| compound | symmetry | case | functional | remark | result |
|---|---|---|---|---|---|
| polar orthorhombic HfO2 (space group 29) with cation-site Mn at 9.38% and compensating O vacancies on 4.69% of the O sublattice | - | no applied stress, random alloy modelled by one Hf29Mn3O61 SQS, single-domain, axis convention: 1 the longest axis, 3 parallel to P on the fluorite-referenced branch | DFT (r2SCAN) | not checked against measurements; the polar phase is strongly distorted | elastic stiffness coefficient c11 (Voigt notation) 308 GPa; elastic stiffness coefficient c22 (Voigt notation) 385 GPa; elastic stiffness coefficient c33 (Voigt notation) 394 GPa; elastic stiffness coefficient c23 (Voigt notation) 125 GPa; elastic stiffness coefficient c13 (Voigt notation) 89 GPa; elastic stiffness coefficient c12 (Voigt notation) 118 GPa |
| β-Ga2O3 | - | Vac_{O}–Vac_{O} complex, on O bonded to 3 Ga at 1.91 Å on average and O bonded to 4 Ga at 2.01 Å on average, magnetization 1 μB per cell at charge +3 and 0 μB per cell at charge +2, not the lowest-energy form at charge +2 | HSE06 + one-dimensional multiphonon theory | one charge is never the lowest (negative U); the pair isn't bound at some charges; other routes probably dominate; such values missed their lab check badly, and real capture can be far faster | electron capture cross section by direct multiphonon emission at room temperature for the defect in charge state +3 2.1e-16 cm²; electron capture cross section by direct multiphonon emission at 150 K for the defect in charge state +3 1.3e-16 cm²; electron capture cross section by direct multiphonon emission at 450 K for the defect in charge state +3 4.7e-16 cm²; direct multiphonon electron capture coefficient at room temperature for the defect in charge state +3 4.7e-09 cm³/s; local Arrhenius activation energy of the electron-capture cross-section σ_n at about 300 K, trap charge +3 before capture 0.04 eV |
| amorphous HfO2 with 10.0 oxygen atoms per nm² of its clean surface exchanged for fluorine at 2 F per O | - | removal of one surface atom as HfF4(g), 1.20 nm² surface cell | rev-vdW-DF2//r2SCAN+rVV10 | not checked against measurements; a rebuilt layer, which a real surface needn't reach; an upper bound; one patch of a glass that a learned potential made; the slab may be too thin | lowest-energy removal cost among the sites examined, any ligands taken off the surface 1.79 eV |
| nickel–osmium neutral-atom pair in isolation | - | lowest state found, referenced to the free atoms | scalar-relativistic Hartree-Fock | not checked against measurements | potential energy of interaction with the atoms 0.35 Å apart 7552.2 eV; potential energy of interaction with the atoms 0.4 Å apart 5092.8 eV; potential energy of interaction with the atoms 0.45 Å apart 3559.3 eV; potential energy of interaction with the atoms 0.5 Å apart 2555.6 eV; potential energy of interaction with the atoms 0.6 Å apart 1363.4 eV; potential energy of interaction with the atoms 0.7 Å apart 735.7 eV |
| the gas-phase reaction Ge(NH2)(NMe2)3 → Ge(NH2)(NMe2)2 + NMe2 | - | - | a collision-limit estimate on ωB97M-V//PBE0-D3(BJ) | not checked against measurements | upper-bound log10 k(p→∞) at 200 °C, with k in s⁻¹ -13.1; upper-bound log10 k(p→∞) at 300 °C, with k in s⁻¹ -7.2; upper-bound log10 k(p→∞) at 400 °C, with k in s⁻¹ -3.1 |
| GaN(10-10), with one F on each top Ga and one H on each top N | - | surface Ga atom (bonded to F and 3 N; 1.6 Å below the surface's top heavy atom; one of 6 alike) | r2SCAN ΔSCF on r2SCAN+rVV10 geometries | its lab check passed, but had no case like this; its calibration, in a metal, may not carry over | gallium 2p3/2 ionisation energy referred to the vacuum level and calibrated against one measured line 1123.90 eV |
| β-Si3N4(0001) surface with 6.0 NH2/nm² and 6.0 NH/nm² | - | reaction N-H* + SiMe3(OMe) → N-SiMe3* + MeOH (first ligand exchange), 1.50 nm² surface cell | r2SCAN+rVV10 | this method missed its lab check on barriers | ΔE‡ (from the adsorbed state) 1.41 eV; ΔE_TS with reactants at infinite separation as reference 0.92 eV; energy barrier of the reverse surface reaction, from adsorbed products 0.97 eV; ΔE‡_overall, largest rise from any state to a subsequent one, desorption step included 1.41 eV |
| AlMe2(OiPr) adsorbed on bare amorphous InGaZnO4 | - | adsorbed as the whole molecule, 0.86 per square nanometre | rev-vdW-DF2//r2SCAN+rVV10 | not checked against measurements; one small patch, and a learned potential made the glass; counts from the monomer, though the vapour can be largely dimers | adsorption energy (negative if bound) -2.93 eV |
| Al(acac)(CH3)2 on the Ru(10-15) surface | - | acac: acetylacetonate | detailed balance with unit sticking on r2SCAN+rVV10//rev-vdW-DF2 | the same calculation in rev-vdW-DF2 missed its lab check on binding energies; some starts fell apart, so it may be short-lived | log₁₀ of the desorption rate coefficient in s⁻¹ at 200 °C -17.1; log₁₀ of the desorption rate coefficient in s⁻¹ at 300 °C -10.6; log₁₀ of the desorption rate coefficient in s⁻¹ at 400 °C -6.0 |
| substitutional N on the O site in amorphous In-Zn-O (In:Zn = 1:5) | - | in place of an O atom that was bonded to four Zn atoms at 1.93, 1.99, 2.04 and 2.07 Å | hybrid DFT (HSE06) | a learned potential made the glass; not checked against measurements, and a related check on crystals missed; the RPA puts such levels lower in energy; one site in one model | transition level (-/+) below E_c 0.25 eV |
| ZnTe | - | Ti_{i} | DD-RSH-CAM | a lower state may be missing; a further charge may be stable; this method missed its lab check | highest stable charge state 2 e; lowest stable charge state 0.00 e |
| α-quartz SiO2 | P3221 | F on O's site next to a vacancy of Si, charge -2, spin 1/2, about C1 symmetry, nucleus: O with 2 Si at 1.61 to 1.81 Å, part of the defect, 3.88 Å from the atom with the most spin | hybrid DFT (HSE06) | HSE06, which gave the structure, may spread the hole too far | Fermi contact hyperfine coupling a_iso of ¹⁷O 0.07 MHz; ¹⁷O anisotropic hfi parameter (A∥ − a)/2 -0.14 MHz; quadrupolar coupling constant χ of oxygen-17 -4.15 MHz; quadrupolar asymmetry parameter η_Q 0.41; Voronoi spin population of the atom 0.000 electrons |
| m-Hf0.5Zr0.5O2 (001) slab in vacuum (P21/c, 6 cation layers) | - | Hf/Zr/Hf/Zr plane sequence, 1 O replaced per side per 27 Å² cell, with 2 F for every O removed | r2SCAN+rVV10 | the same calculation in HSE06 missed its lab check; the k-mesh can miss a band edge | ionization energy (IE) from the bulk VBM to the higher of the two faces' vacuum levels 7.72 eV; depth of the bulk valence band maximum below the lower of the two surface vacuum levels 7.65 eV |
| Si(001)-(2×1)-H surface | - | reaction SnH4(g) + H* → SnH3* + H2(g) (exchange with a surface group; the molecule's Sn atom gives one of its own H atoms to the leaving group, and takes the surface's) at a surface Si atom, 2.36 nm² surface cell | ωB97M-V//r2SCAN+rVV10 | not checked against measurements | adsorption energy of the reactant before it reacts (negative values mean binding) -0.32 eV; reaction energy from separated reactants to separated products -0.43 eV; pre-desorption reaction energy, from separated reactants to adsorbed products -0.47 eV; desorption energy of the gas-phase product 0.04 eV |
| one Ti-for-Si substitution 4.6 Å deep in NiSi2(111) with Si termination | - | - | rev-vdW-DF2 | - | h_Ti above the clean-surface top atomic plane -4.57 Å; Ti displacement from the ideal lattice site 0.05 Å; shortest Ti–Ni distance 2.41 Å; shortest Ti–Si distance 2.70 Å; Bader charge of the titanium atom 1.26 e; maximum atomic displacement d_max in the host 0.15 Å |
| Ir(111) surface with a 1/4 ML (2×2) oxygen overlayer in fcc hollow sites | - | surface Ir atom (bonded to 9 Ir, and to 2 Si of the adsorbate; 1.3 Å below the adsorbate-free surface's top heavy atom) beside reacted Si2H6 (split into HOSi (with O from the slab, on Ir), 4 × H (on Ir) and SiH (on Ir and O)), surface coverage 0.98 nm⁻² | RPBE ΔSCF on r2SCAN+rVV10 geometries | its lab check passed, but had no case like this; other products may be lower | Ir 4f7/2 binding energy (referenced to the Fermi level, calibrated to one measured line) 60.38 eV; Ir 4f7/2 binding energy shift relative to the substrate peak -0.43 eV |
| amorphous In-Ga-Zn-O (In:Ga:Zn = 2:1:2) | - | In atom (with a share of the trapped electrons; neighbours O at 2.16, 2.17, 2.21 and 2.25 Å; nearest metal Zn at 2.62 Å; 2.85 Å from the defect) at interstitial H (charge -1; as a hydroxyl; nearest metals Zn at 2.4 Å, Zn at 2.4 Å, Zn at 2.6 Å, In at 2.9 Å and In at 3.0 Å) | DFT (r2SCAN) | a learned potential made the glass; it may ionize in a larger cell; metals trap two of the electrons, and in HSE06 such forms are almost never as stable as charge +1; includes a lasting rearrangement of the glass | number of s electrons gained within the atom's sphere on introducing the defect 0.09 |
| interstitial aluminum within the layer of free-standing single-layer 2H-WSe2 | - | - | r2SCAN+rVV10+SOC | the same atoms are lower as another defect; its spin or shape changed in this method; such values missed their lab check | donor level (0/+) above E_v -0.02 eV; donor level (0/+) below E_c 1.43 eV; (+1/0) transition level referenced to vacuum -5.11 eV |
| zinc-blende GaAs | F-43m | vacancy of As next to interstitial H, charge -1, spin 1/2, about C1 symmetry, nucleus: Ga with 1 H at 1.58 Å and 3 As at 2.44 to 2.47 Å, 3.92 Å from the atom with the most spin | PBEsol on HSE06 geometries | this charge is never the stable one; the isotropic part lacks core polarization | isotropic hf interaction constant a of ⁶⁹Ga 103 MHz; b(⁶⁹Ga) (axial hf term, A∥ = a + 2b) 6.72 MHz |
| gaseous GeCl2(NEtMe) | - | name: dichloro(ethylmethylamido)germanium | r2SCAN-D4//ωB97X-D3(BJ) | not checked against measurements; the ion is at best metastable | adiabatic ionisation potential (AIP) 7.42 eV |
| the gas-phase dissociation IrO2F⁻ → IrO2 + F⁻ | - | - | ωB97M-V//ωB97X-D3(BJ) | not checked against measurements | reaction energy for dissociation at 0 K 3.38 eV |
| amorphous Al2O3 surface with an OH density of 7.2 nm⁻² | - | dicarbonyl(cyclopentadienyl)cobalt adsorbed, 1.11 nm² supercell | transition-state theory on r2SCAN+rVV10 | not checked against measurements; includes a surface proton's move; one patch of a glass that a learned potential made; the slab has a lower form | activation energy for molecular desorption from the Arrhenius equation at 250 °C 0.81 eV; log10 of the attempt frequency for molecular desorption in s⁻¹ at 250 °C 18.0; log10 of the rate constant for non-dissociative desorption in s⁻¹ at 150 °C 8.4; log10 of the rate constant for non-dissociative desorption in s⁻¹ at 250 °C 10.3; log10 of the rate constant for non-dissociative desorption in s⁻¹ at 350 °C 11.5; log10 of the rate constant for non-dissociative desorption in s⁻¹ at 450 °C 12.4 |
| AlN | - | C_{N}, N↑ − N↓ equivalent to 1 μB at q = +4 and 0 μB at q = +3 | hybrid DFT (HSE06) | it has rearranged away from the named sites; one charge is never the lowest (negative U); an unsure charge correction; such values missed their lab check | E(q = +4, R_eq of q = +3) − E(q = +4, R_eq of q = +4) 1.29 eV; HR factor, q = +4, starting at the q = +3 geometry 27; accepting-mode phonon energy ħΩ for charge state +4, along the +4/+3 configuration coordinate 43 meV; E(q = +3, R_eq of q = +4) − E(q = +3, R_eq of q = +3) 1.23 eV; HR factor, q = +3, starting at the q = +4 geometry 31; accepting-mode phonon energy ħΩ for charge state +3, along the +4/+3 configuration coordinate 35 meV |
| SiH3 adlayer on the Si/Ti-terminated C54-TiSi2(131) surface (a < b < c) | - | surface cell area 1.11 nm² | r2SCAN+rVV10//rev-vdW-DF2 | not checked against measurements | integral formation energy per adsorbate at 6.3 nm⁻², SiH4(g)/H2(g) references -0.86 eV; integral formation energy per adsorbate at 8.1 nm⁻², SiH4(g)/H2(g) references -0.48 eV |